First-principles data

nitrided SiO2 layer on (001)-oriented Si, Si atom (bonded to 1 F at 1.58 Å and 3 O at 1.61 Å; bonded to the added F; 5.7 Å into the amorphous SiO2 from the interface) at a Si dangling bond (backed by three O) with added F (charge 0; 5.6 Å into the amorphous SiO2 from the interface) in a stack by PBEsol ΔSCF on HSE06 geometries (remark: atoms' shifts narrowly missed their lab check; one small model of the interface; the frozen core made Si's shifts 12% too large in test molecules; includes this model's interface dipole) → BE(Si 2p) − mean BE(Si 2p inside defect-free Si) 4.15 eV, ΔE_init(Si 2p) relative to the mean binding energy inside the defect-free Si 1.74 eV, final-state component of the Si 2p CLS (vs. defect-free Si interior average) 2.41 eV
the reaction Al(C2H5)3F* → Al(C2H5)2F* + C2H5* on Al-terminated Al3Ta(110) by RPBE//rev-vdW-DF2 → ETS − EIS, with the adsorbed reactant as initial state 0.50 eV